With hybrid DFT (HSE06), we obtain for Ag on the Ge site (Ag(Ge)) in rutile GeO2 (charge 0, spin 1/2, about D2h symmetry, nucleus: Ag with 6 O at 1.96 to 2.05 Å, part of the defect and with the most spin) a spin-up minus spin-down electron count in the atom's Voronoi cell of 0.411 electrons, a site-projected net spin of s character (PAW sphere) of -0.003 electrons, an integrated p spin density inside the atomic PAW sphere of -0.006 electrons, a d-projected spin magnetization within the atom's PAW sphere of 0.426 electrons and a f-projected spin magnetization within the atom's PAW sphere of -0.001 electrons.
With hybrid DFT (HSE06), we obtain for Cl on the O site neighboring Sc on the Zr site (Cl(O)–Sc(Zr)) in monoclinic ZrO2 [P21/c] (charge +1, spin 1/2, on the O site with 3 Zr at a mean 2.09 Å, about C1 symmetry, nucleus: Cl with 3 O at 2.40 to 2.73 Å, 1 Sc at 2.41 Å and 3 Zr at 2.54 to 3.09 Å, part of the defect, 2.4 Å from the atom with the most spin) (remark: this charge is never the stable one) a spin-up minus spin-down electron count in the atom's Voronoi cell of 0.119 electrons, a site-projected net spin of s character (PAW sphere) of 0.009 electrons, an integrated p spin density inside the atomic PAW sphere of 0.092 electrons and a d-projected spin magnetization within the atom's PAW sphere of 0.004 electrons.
With hybrid DFT (HSE06), we obtain for Os on the Hf site (Os(Hf)) in monoclinic HfO2 [P21/c] (charge 0, spin 1, about C1 symmetry, nucleus: Os with 6 O at 1.94 to 2.17 Å, part of the defect and with the most spin) a spin-up minus spin-down electron count in the atom's Voronoi cell of 1.532 electrons, a site-projected net spin of s character (PAW sphere) of 0.083 electrons, an integrated p spin density inside the atomic PAW sphere of 0.012 electrons, a d-projected spin magnetization within the atom's PAW sphere of 1.512 electrons and a f-projected spin magnetization within the atom's PAW sphere of -0.008 electrons.
Calculations on an Au substitutional neighboring a Bi substitutional (Au(Si)–Bi(Si)) in Si (charge -1, spin 1/2, about C1 symmetry, nucleus: Au with 3 Si at 2.35 to 2.38 Å and 1 Bi at 2.78 Å, part of the defect, 2.38 Å from the atom with the most spin) with hybrid DFT (HSE06) yield a spin-up minus spin-down electron count in the atom's Voronoi cell of 0.184 electrons, a site-projected net spin of s character (PAW sphere) of -0.004 electrons, an integrated p spin density inside the atomic PAW sphere of 0.086 electrons and a d-projected spin magnetization within the atom's PAW sphere of 0.041 electrons.
With PBEsol on HSE06 geometries, we obtain for B on the C site neighboring Ge on the Si site (B(C)–Ge(Si)) in 4H-SiC (4H polytype, charge 0, spin 1/2, on the hexagonal site of Si and the quasi-cubic site of C, about C1 symmetry, nucleus: Si with 4 C at 1.88 to 1.89 Å, 4.81 Å from the atom with the most spin) a spin-up minus spin-down electron count in the atom's Voronoi cell of 0.011 electrons.
With hybrid DFT (HSE06), we obtain for Cr on the Sn site (Cr(Sn)) in rutile SnO2 [P42/mnm] (charge +2, spin 1, about C2v symmetry, nucleus: Sn with 6 O at 2.02 to 2.21 Å, 4.08 Å from the atom with the most spin, mean of 2 alike) a spin-up minus spin-down electron count in the atom's Voronoi cell of -0.006 electrons, a site-projected net spin of s character (PAW sphere) of -0.003 electrons, an integrated p spin density inside the atomic PAW sphere of -0.006 electrons, a d-projected spin magnetization within the atom's PAW sphere of -0.003 electrons and a f-projected spin magnetization within the atom's PAW sphere of 0.001 electrons.
With r2SCAN on HSE06 geometries, we obtain for N on the B site (N(B)) in BN [F-43m] (charge +1, spin 1/2, about C3v symmetry, nucleus: B with 4 N at 1.51 to 1.57 Å, 1.51 Å from the atom with the most spin, mean of 3 alike) a spin-up minus spin-down electron count in the atom's Voronoi cell of -0.005 electrons.
With PBEsol on HSE06 geometries, we obtain for Al on the Hf site neighboring N on the O site (Al(Hf)–N(O)) in ordered Hf0.5Zr0.5O2 [Pc] (polar orthorhombic phase, Hf and Zr in alternate (001) planes, charge +1, spin 1/2, on the O site with 2 Hf and 1 Zr at a mean 2.11 Å, about C1 symmetry, nucleus: Hf with 7 O at 2.08 to 2.29 Å, 3.13 Å from the atom with the most spin) a spin-up minus spin-down electron count in the atom's Voronoi cell of 0.010 electrons.